Computed values

Q: What does Stillinger-Weber (force field) give for ordered Cd0.2Hg0.8Se0.8Te0.2 [Cm]?
A: The Voigt–Reuss–Hill shear modulus is 19.49 GPa, the Hill-averaged Young's modulus is 51.69 GPa, the Poisson's ratio (Voigt–Reuss–Hill average) is 0.326, the isotropic aggregate V_P is 3.122 km s⁻¹, the speed of sound (shear waves, polycrystal) is 1.585 km s⁻¹ and the Debye temperature from elastic wave velocities is 172.0 K.

Task: estimate the GGA-PBEsol result for TiTaMo2 [F-43m].
Answer: C44 58.22 GPa, ħω_p (directional average) 7.736 eV, ⟨ρλ⟩ (orientational average) 5.094 10⁻¹⁶ Ω m², Poisson's ratio (Voigt–Reuss–Hill average) 0.356, isotropic aggregate V_P 5.288 km s⁻¹ and speed of sound (shear waves, polycrystal) 2.497 km s⁻¹

Task: estimate the HISS result for anti-CdI2-type Ti2O (uniaxially strained by +2% along [1-100], zero transverse strain).
Answer: density of states within about 0.2 eV of the Fermi energy 0.234 states/eV per atom, ⟨v_F⟩ 5.394 10⁵ m/s, E_strain 5.738 meV atom⁻¹ and uniaxial stress (+ tensile, − compressive) 7.686 GPa

Q: What does PET-OMat-S (machine-learned potential) give for Ca2Rh3Pd [R-3m] (same cell size and shape as Ca2Rh3Ni) (remark: without LO-TO splitting)?
A: The highest Γ-point phonon frequency is 294 1/cm.

Task: estimate the DFT-LDA result for AlScGa [P63/mmc] (remark: doubtful: it includes the strain energy of another functional's geometry).
Answer: ΔH_f -0.43 eV atom⁻¹

Task: estimate the GGA-PBEsol result for CuAl5 [Pmmm] (remark: without LO-TO splitting).
Answer: highest Γ-point phonon frequency 333 1/cm

Task: estimate the r²SCAN result for Rb4TeHI [I4mm].
Answer: electron band mass 0.52 m0

Task: estimate the DFT-LDA result for ZnSeSC2O6F6 [R3] (remark: doubtful: it includes the strain energy of another functional's geometry).
Answer: mixing enthalpy with respect to R-3 ZnS2C2O6F6 and R-3 ZnSe2C2O6F6 1.453 meV atom⁻¹

Q: What does CAM-B3LYP give for Cs2Te [Fm-3m]?
A: The theoretical direct band gap is 5.393 eV.
In experiments on Cs2Te (Pnma), the band gap is 3.3 eV.

Q: What does PBEsol0+SOC give for AlTaO4 [I41md]?
A: The max. Γ phonon freq. (computed cell) is 915.3 1/cm.

Q: What does ωB97X give for Si [C2/m] (0.5 GPa)?
A: The theoretical band gap E_g is 5.30 eV.
When Si (diamond, Fd-3m) at ambient pressure is measured, the band gap is 1.14 eV.

Q: What does CHGNet 0.3.0 (machine-learned potential) give for TiAl3-type TaPd3 (+1.5% equibiaxial strain in (001))?
A: The min. optical phonon freq. at Γ (imag. as negative) is 65.15 1/cm.

Task: estimate the PET-OMat-S (machine-learned potential) result for LuF3 [P-3m1].
Answer: volume 13.8 Å3/atom

Q: What does GGA-PBEsol give for ordered Zr2NTe0.5Se0.5 [P-6m2]?
A: The ρ(300 K) is 26.6 μΩ-cm.

Q: What does HSE give for BaAl2S2Se2 [Cccm]?
A: The volume is 27.6 Å3/atom.

Q: What does AFQMC give for tetradymite (Te2Bi2S) [R-3m]?
A: The cohesive energy E_c is 2.950 eV atom⁻¹.